First-principles data

Q: What does SCAN give for SrNiCuAl (R3m)?
A: The volume per atom is 20.0 Å³/atom.

Q: What does LDA give for Al3B2P3As2 (R3m) (under biaxial strain of +1.5% in the (0001) plane)?
A: The computed band gap E_g is 0.52 eV.